Calculated properties

Task: estimate the r2SCAN meta-GGA result for Ti4Mn5FeSi2 (P2/m).
Answer: bulk elastic modulus 132 GPa

Task: estimate the r2SCAN meta-GGA result for As₃Ba₂Fe₂GeZn₂ (Pm).
Answer: cell volume per atom 22.3 A^3/atom

Q: What does DFT (PBEsol) give for HfN₄O₄Sc₇ (P4/mmm)?
A: The G-modulus is 154 GPa and the Young's modulus is 373 GPa.

Q: What does HSE06 hybrid DFT give for MgN₂Ti (R3̄m)?
A: The calculated direct band gap is 2.56 eV.

Task: estimate the PBEsol+DMFT at 600 K, paramagnetic result for Cu₇In₆O₁₄Ti (R3̄) (double counting: following, bands: pbesol, kelvin: 600).
Answer: PM-state E_gap (DMFT) 0.4 eV, largest screened local moment along one axis from paramagnetic DMFT 0.96 μB and largest equal-time local moment along one axis in DMFT 1.35 μB

Task: estimate the derived from VASP (BEEF-vdW) and from the RPA on formation and cohesion (on r2SCAN's orbitals) result for AlCuLa (P6̄2m).
Answer: unsigned error in the DFT E_form relative to RPA 0.01 eV/atom

Task: estimate the HSE06 hybrid DFT result for AlF₇Se (Cc).
Answer: calculated direct band gap 7.28 eV and calculated fundamental gap including spin–orbit effects 7.24 eV

Q: What does r2SCAN+U give for Mn7SiO16 (Immm)?
A: The cell volume per atom is 9.1 A^3/atom.